Calculated properties

## WOs2Ir [P2/m]
DFT-r2SCAN results
density: 21.74 g/cm³
energy above competing phases: 85 meV/atom
cohesive energy: 7.97 eV/atom
states at Fermi level: 0.48 per eV per atom

## PdSn2 [F-43m]
DFT-r2SCAN results
density: 8.44 g/cm³
energy above competing phases: 57 meV/atom
cohesive energy: 3.82 eV/atom
states at Fermi level: 0.29 per eV per atom

## V3WTe2 [C2/m]
DFT-PBEsol results
density: 9.48 g/cm³
energy above competing phases: 171 meV/atom
states at Fermi level: 0.71 per eV per atom

## HgZnAs2P2 [P21/c]
DFT-r2SCAN results
density: 5.69 g/cm³
energy above competing phases: 27 meV/atom
cohesive energy: 2.55 eV/atom

## orthorhombic palladium diselenide [Pbca]
r2SCAN+rVV10 results
density: 6.69 g/cm³
energy above competing phases: 9 meV/atom
cohesive energy: 3.60 eV/atom
measured: density 6.77 g/cm³ (distorted pyrite-type orthorhombic)

## PdTe2 (palladium ditelluride) [P-3m1]
r2SCAN+D4 results
density: 8.15 g/cm³
energy above competing phases: -52 meV/atom
states at Fermi level: 0.47 per eV per atom
measured: density 8.3 g/cm³ (Cd(OH)2 (C6) type, single crystal, X-ray density)

## Cu3Zn4 [I-43m]
DFT-r2SCAN results
density: 7.98 g/cm³
energy above competing phases: 122 meV/atom
cohesive energy: 2.51 eV/atom
states at Fermi level: 0.22 per eV per atom

## L21 Co2FeSi
DFT-r2SCAN results
density: 7.63 g/cm³
energy above competing phases: -54 meV/atom
cohesive energy: 5.11 eV/atom
states at Fermi level: 0.17 per eV per atom

## IrSn2 [Fm-3m]
DFT-r2SCAN results
density: 11.06 g/cm³
energy above competing phases: -45 meV/atom
cohesive energy: 4.85 eV/atom
states at Fermi level: 0.40 per eV per atom

## ScHfCN [P4/nmm]
DFT-r2SCAN results
density: 8.64 g/cm³
energy above competing phases: 31 meV/atom
cohesive energy: 7.32 eV/atom
states at Fermi level: 0.07 per eV per atom

## BaIrO2 [Cmcm]
DFT-r2SCAN results
density: 8.68 g/cm³
energy above competing phases: 110 meV/atom
cohesive energy: 5.45 eV/atom
states at Fermi level: 0.27 per eV per atom

## Ga7P7H3Cl3 [C2/m]
r2SCAN+rVV10 results
density: 3.39 g/cm³
energy above competing phases: 27 meV/atom
cohesive energy: 3.44 eV/atom

## Mg2TaN3 [Cmcm]
DFT-r2SCAN results
density: 6.14 g/cm³
energy above competing phases: 23 meV/atom
cohesive energy: 5.59 eV/atom

## Y4Th2Zr3O14Cl2F2 [P-3m1]
r2SCAN+rVV10 results
density: 6.22 g/cm³
cohesive energy: 7.27 eV/atom

## KBa2PCl2 [P63/mmc]
r2SCAN+rVV10 results
density: 3.38 g/cm³
energy above competing phases: 25 meV/atom
cohesive energy: 3.99 eV/atom

## Zr3Al [Pm-3n]
DFT-r2SCAN results
density: 5.86 g/cm³
energy above competing phases: 53 meV/atom
cohesive energy: 5.42 eV/atom
states at Fermi level: 0.92 per eV per atom
measured: Zr3Al (Pm-3m): density 5.971 g/cm³ (X-ray density)